InAl3Sb4 in Amm2; PBE; longest distance from Sb to its first shell of neighbours: 2.830 Å
orthorhombic Cu1 K2 Sb1 in Cmcm, #63, -2% (001) biaxial strain; r2SCAN; longest distance from Sb to its first shell of neighbours: 2.493 Å; strain normal to the (001) plane: 1.951 %
orthorhombic O5 Sb1 V1 in Amm2, #38, [001], [010] shear strain component = +6.75%; LDA; longest distance from Sb to its first shell of neighbours: 2.043 Å
orthorhombic Al4 As3 Sb1 in Pmm2, #25, -1.6% (100) biaxial strain; PBE; longest distance from Sb to its first shell of neighbours: 2.634 Å; strain normal to the (100) plane: 1.002 %
monoclinic Ge2 Sb2 Se2 Te3 in Cm, #8, uniaxial strain ε = +1.5% along [100]; r2SCAN; longest distance from Sb to its first shell of neighbours: 3.344 Å; mean transverse strain: -0.123 %
monoclinic Bi2 Sb4 Se2 Te7 in Cm, #8, +1.5% (100) biaxial strain; PBE+D3(BJ); longest distance from Sb to its first shell of neighbours: 3.220 Å; strain normal to the (100) plane: -0.678 %
orthorhombic antimony sulfobromide in Pnma, #62, +2.25% (001) biaxial strain; PBE+D3(BJ); longest distance from Sb to its first shell of neighbours: 2.937 Å; strain normal to the (001) plane: -2.128 %
orthorhombic As1 Ga1 In1 Sb1 in Pmm2, #25; PBEsol; longest distance from Sb to its first shell of neighbours: 2.775 Å
orthorhombic Ga1 In2 Sb3 in Imm2, #44, uniaxial strain ε = +1.6% along [010]; PBEsol; longest distance from Sb to its first shell of neighbours: 2.824 Å; mean transverse strain: -0.432 %
orthorhombic In4 P1 Sb3 in Pmm2, #25, uniaxial strain ε = +2.4% along [001]; PBEsol; longest distance from Sb to its first shell of neighbours: 2.849 Å; mean transverse strain: -0.823 %
orthorhombic chromium diantimonide in Fdd2, #43, -3% (010) biaxial strain; PBE; longest distance from Sb to its first shell of neighbours: 2.884 Å; strain normal to the (010) plane: 1.638 %
monoclinic O5 Sb1 Ta1 in Pm, #6; PBE (remark: doubtful); longest distance from Sb to its first shell of neighbours: 2.131 Å
orthorhombic bismuth antimonate in Cmmm, #65, uniaxial strain ε = +1.6% along [010]; PBE; longest distance from Sb to its first shell of neighbours: 2.102 Å; mean transverse strain: -0.153 %
Sb2Se3 in Pnma, +1.5% biaxial strain in the (100) plane; PBE+D3(BJ); longest distance from Sb to its first shell of neighbours: 3.162 Å; strain normal to the (100) plane: -1.281 %
monoclinic Sb4 Se1 Te5 in Cm, #8, at 4 GPa; r2SCAN+D3(BJ); longest distance from Sb to its first shell of neighbours: 3.186 Å; change in volume: -11.91 %
orthorhombic iron antimonate in Cmmm, #65, uniaxial strain ε = -1.2% along [010]; r2SCAN; longest distance from Sb to its first shell of neighbours: 2.009 Å; mean transverse strain: 0.184 %
orthorhombic Al1 As1 Ga3 Sb3 in Amm2, #38, +1.2% (001) biaxial strain; PBE; longest distance from Sb to its first shell of neighbours: 2.721 Å; strain normal to the (001) plane: -1.138 %
monoclinic Ge2 Sb2 Se1 Te4 in Cm, #8, -0.8% (001) biaxial strain; PBEsol; longest distance from Sb to its first shell of neighbours: 3.127 Å; strain normal to the (001) plane: 0.361 %
monoclinic Ga7 P4 Sb3 in Cm, #8, -0.75% (001) biaxial strain; PBE; longest distance from Sb to its first shell of neighbours: 2.672 Å; strain normal to the (001) plane: 0.507 %
orthorhombic Al4 As1 P2 Sb1 in Pmm2, #25, at 4 GPa; PBEsol; longest distance from Sb to its first shell of neighbours: 2.573 Å; change in volume: -4.810 %
orthorhombic Al1 Ga1 In2 Sb4 in Pmm2, #25, uniaxial strain ε = -2% along [010]; LDA; longest distance from Sb to its first shell of neighbours: 2.775 Å; mean transverse strain: 0.544 %
monoclinic Bi1 Ge2 Sb3 Te8 in Cm, #8, at 1 GPa; r2SCAN; longest distance from Sb to its first shell of neighbours: 3.261 Å; change in volume: -2.996 %
hexagonal lithium zinc antimonide, at 1.5 GPa; r2SCAN (remark: doubtful); longest distance from Sb to its first shell of neighbours: 3.215 Å
orthorhombic P1 Sb1 Zn3 in Pmm2, #25; PBEsol; longest distance from Sb to its first shell of neighbours: 2.720 Å